Computed values

Crystal  Space group  Case  Theory  Remark  Result
beta-Si3N4  -  nitrogen interstitial, N↑ − N↓ equivalent to 1 μB at q = +2 and 0 μB at q = +1  HISS  such barriers missed their lab check, and real ones can be far lower  classical capture barrier from the configuration-coordinate curves (hole capture at charge +1) 0.26 eV
hydrogenated amorphous silicon carbide (SiC:H) with 42% H (modelled as Si40C44H60)  -  one CH4 molecule, at one cell's bottleneck, centred 1.1 Å from the nearest atom of the undisturbed glass, closest contact H to H 1.73 Å  r2SCAN on r2SCAN+rVV10 geometries  not checked against measurements; the glass is a bond-switching model  barrier to permeation (highest point of the easiest path through the glass, relative to the free gas) 3.04 eV; barrier to diffusion (highest point of the easiest path through the glass, relative to the lowest site) 2.34 eV
cubic Y2O3  Ia-3  fluorine-on-oxygen substitution paired with a vacant oxygen site, charge +1, atom: Y with 4 O at 2.22 to 2.30 Å and 1 F at 2.35 Å, 2.3 Å from the defect  r2SCAN ΔSCF  such values missed their lab check, which had only other elements  core-level Y 3d binding-energy shift (relative to the same site in the perfect crystal) 0.07 eV; core-level Y 3d binding-energy shift (relative to the mean over Y's sites in the perfect crystal) 0.05 eV; initial-state part of the Y 3d shift (relative to the same site in the perfect crystal) 0.57 eV; final-state (screening) part of the Y 3d shift (relative to the same site in the perfect crystal) -0.50 eV
gaseous Os(OH)4  -  name: tetrahydroxoosmium  PBE0-D3(BJ)//ωB97X-D3(BJ)  not checked against measurements; a ground state's spin is unsure  vertical ionization energy 8.94 eV; adiabatic ionization energy 8.06 eV; vertical electron affinity 1.84 eV; adiabatic electron affinity 2.31 eV
amorphous In-Ga-Zn-O (In:Ga:Zn = 3:1:2)  -  Ga atom (bonded to 4 O; 2.33 Å from the defect) at interstitial H (charge -1; as a hydroxyl; nearest metals Ga at 2.3 Å, In at 2.7 Å, In at 2.7 Å, Zn at 3.1 Å and In at 3.2 Å)  r2SCAN  not checked against measurements; a learned potential made the glass; metals trap two of the electrons, and in HSE06 such forms are almost never as stable as charge +1; includes a lasting rearrangement of the glass; without the cell's charged background, about 0.2 eV higher per unit of positive charge; with the core hole its sign may differ  initial-state Ga 1s binding-energy shift (relative to its element's mean in the defect-free film) -0.19 eV; initial-state Ga 1s binding-energy shift (relative to the same atom without the defect) 0.05 eV
the gas-phase dissociative ionization e⁻ + IrF(NH2) → IrF⁺ + NH2 + 2 e⁻  -  -  CCSD(T)//ωB97X-D3(BJ)  not checked against measurements; a ground state's spin is unsure  thermochemical threshold energy at 0 K 13.21 eV
CoSi2(111) (bare, Si-Co-Si termination)  -  surface Si atom (bonded to H, 3 Co and 3 Si, and to Si of the adsorbate; 0.1 Å below the adsorbate-free surface's top heavy atom) beside reacted SiH3Cl (split into SiH3 (on Co and Si) and Cl (on Co and Si)), coverage = 0.91/nm2  r2SCAN+rVV10  other products may be lower  bond length Si-H 1.67 Å; shortest bond length Si-Co 2.24 Å; longest bond length Si-Co 2.28 Å; shortest bond length Si-Si 2.55 Å; longest bond length Si-Si 2.60 Å; bond length Si-Si (to the adsorbate) 2.45 Å
scission of CH3N(CH2)CHCHN(CH2)CH3* into CH3N(CH2)CHCN(CH2)CH3* and H* on the (100) face of the δ phase of Ni2Si terminated by Ni (axes b < a < c)  -  -  optB88-vdW//rev-vdW-DF2  not checked against measurements  reaction energy (each species adsorbed separately) 1.01 eV
Ca and Si co-doped wurtzite Al0.67Sc0.33N (4.17% and 4.17% of cation sites, respectively)  -  zero stress, one Al28Sc16Si2Ca2N48 special quasirandom structure (SQS)  HSE06 on r2SCAN+rVV10 geometries  this method missed its lab check  calculated band gap (counting any defect levels) 4.15 eV
B2 NiAl  -  platinum-on-nickel substitution  PBEsol  not checked against measurements  relaxation volume 5.7 Å³; slope of the formation energy with tensile biaxial strain in the (001) plane -43 meV/%; slope of the formation energy with tensile strain under uniaxial stress along [100] -13 meV/%
aqueous cleavage of the Si-Si bond of Si(SiH3)(NH2)(OH)-SiH3 (a cluster model of silicon with nitrogen) by OH⁻  -  explicit solvation by 3 further H2O, 1 mol dm⁻³ etchant, by an associative mechanism  ωB97M-V/SMD//B3LYP-D4  this method missed its lab check  Gibbs energy of the product complex relative to the separated reactants (25 °C) -111.9 kJ/mol
uncovered (0001) face of ruthenium  -  O atom (bonded to H and C) of intact adsorbed HCOOH, coverage = 0.99/nm2  PBEsol ΔSCF on r2SCAN+rVV10 geometries  not checked against measurements; at best metastable, as a reacted form is lower  core-level O 1s binding-energy shift (relative to O bonded to H and C in gaseous HCOOH, after adding the adsorbate-free surface's work function) -2.45 eV
amorphous SiO2 with 4.1 OH/nm²  -  reaction [C11H19O2]* + RuO4 → [C11H19O2]O2RuO2* at a full inhibitor layer of 2,2,6,6-tetramethyl-3,5-heptanedione (enol) (bound by Hthd + OH* → C11H19O2* + H2O; 1.4 per nm²), less one molecule per cell,, 1.45 nm² surface unit cell  HSE06-D3(BJ)//r2SCAN+rVV10  not checked against measurements; one patch of a glass that a learned potential made; other bonds change too; the slab has a lower form  reaction energy (from the separated reactants to the adsorbed products) -2.18 eV
homonuclear pair of neutral magnesium atoms in isolation  -  lowest-energy electronic solution found, vs. two non-interacting atoms  scalar-relativistic ωB97M-V  not checked against measurements  interaction energy (1.4 Å apart) 12.90 eV; interaction energy (1.5 Å apart) 10.36 eV; interaction energy (1.6 Å apart) 8.407 eV; interaction energy (1.8 Å apart) 5.574 eV; interaction energy (2 Å apart) 3.465 eV; interaction energy (2.2 Å apart) 2.096 eV
Ir(CH2CHCH2)* + O* → Ir* + CH2CH(CH2)O* on Ir(111)  -  -  optB88-vdW//rev-vdW-DF2  this method puts whole depositions too far uphill  reaction energy (each species adsorbed separately) 0.94 eV
tetragonal perovskite BaTiO3  -  interstitial molybdenum atom  DD-RSH-CAM  the perfect host is probably unstable at 0 K  distance from the Mo atom to its nearest neighbour, O (charge +6) 1.73 Å; distance from the Mo atom to its nearest neighbour, O (charge +5) 1.81 Å; distance from the Mo atom to its nearest neighbour, O (charge +4) 1.88 Å; distance from the Mo atom to its nearest neighbour, O (charge +3) 1.95 Å; distance from the Mo atom to its nearest neighbour, O (charge +2) 2.04 Å; distance from the Mo atom to its nearest neighbour, O (charge 0) 2.06 Å
Br–Xe pair (neutral atoms, isolated)  -  lowest-lying electronic state obtained  scalar-relativistic r2SCAN  -  highest occupied orbital energy (0.7 Å apart) -3.62 eV; highest occupied orbital energy (0.8 Å apart) -2.89 eV; highest occupied orbital energy (0.9 Å apart) -2.52 eV; highest occupied orbital energy (1 Å apart) -2.15 eV; highest occupied orbital energy (1.1 Å apart) -1.78 eV; highest occupied orbital energy (1.2 Å apart) -1.44 eV
Hf(MeCp)2Me(OMe) adsorbed on 4H-SiC(0001), with one OH on each top Si atom  -  molecularly adsorbed at 0.56 per nm²  r2SCAN+rVV10  an idealized termination  deformation energy of the surface 0.02 eV; deformation energy of the adsorbate 0.01 eV; interaction energy of the deformed adsorbate and surface -0.79 eV; nonlocal dispersion term of the adsorption energy -0.57 eV
the aqueous oxidation of the In-As bond of In(OH)2(H2O)-AsH2 (a cluster model of InAs) by H2O2 with H3O⁺  -  3 further explicit waters, etchant at 1 mol/L, its parts already together, multistep oxidation  ωB97M-V/SMD//B3LYP-D4  this method missed its lab check; B3LYP-D4 and ωB97M-V disagree, so the saddle may be misplaced; probably too high, as this functional overestimates saddles with a long O-O bond; the metal has fewer neighbors than in many solids, so may react far more easily than its film; the metal may hold too few waters; ωB97M-V's barriers on metals are below measured ones  gas-phase electronic part of the Gibbs energy barrier at 25 °C 219.5 kJ/mol; continuum solvation part of the Gibbs energy barrier at 25 °C -68.7 kJ/mol; zero-point part of the Gibbs energy barrier at 25 °C -16.4 kJ/mol; thermal enthalpy part of the Gibbs energy barrier at 25 °C 4.5 kJ/mol; entropic (-TΔS) part of the Gibbs energy barrier at 25 °C -11.4 kJ/mol
amorphous In-Ga-Zn-O (In:Ga:Zn = 2:1:1)  -  O atom (bonded to 3 In and 1 Ga at 1.97 to 2.30 Å), non-defective cell, melt-quench realization 1  LAK on r2SCAN geometries  such values missed their lab check; a learned potential made the glass  quadrupole coupling C_Q of ¹⁷O 2.26 MHz
reactant complex of the gas-phase insertion TiCpCl3 + SiH2 → Ti(SiH2Cl)CpCl2  -  singlet state  ωB97X-D3(BJ)  -  Ti-Cl distance (bond that the reaction breaks) 2.43 Å; Ti-Cl Mayer bond order (bond that the reaction breaks) 0.63; Ti-Si distance (bond that the reaction forms) 3.05 Å; Ti-Si Mayer bond order (bond that the reaction forms) 0.31; Si-Cl distance (bond that the reaction forms) 2.24 Å; Si-Cl Mayer bond order (bond that the reaction forms) 0.71
gas-phase ion-pair formation e⁻ + W(NtBu)(NMe2) → W(NtBu)⁺ + NMe2⁻ + e⁻  -  -  ωB97M-V//ωB97X-D3(BJ)  not checked against measurements; a ground state's spin is unsure  thermochemical threshold energy at 0 K 9.61 eV
rhombohedral YOF  R-3m  arsenic-on-fluorine substitution  HSE06  a charge may not be stable  zero phonon line (electron capture at charge +2) 3.41 eV; relaxation energy (electron capture at charge +2) 2.78 eV
wurtzite GaN  -  zinc-on-gallium substitution, defect charge -1, conc. 1E20 cm-3, w/o free-carrier scattering, directional avg.  HSE06 (partly with r2SCAN force constants) + T-matrix and Boltzmann transport  the same calculation in r2SCAN missed its lab check on dopants that give free carriers; the defect's scattering is probably a little low  lattice thermal conductivity at 300 K (with only the defect's force-constant change) 184 W/(m K)